* Ra3Sr3S2O4 [P-1]: DFT-HSE06 calculated band gap 3.28 eV
* InTeS [Cmcm], at 4.5 gigapascals: DFT-PBEsol calculated band gap 0.00 eV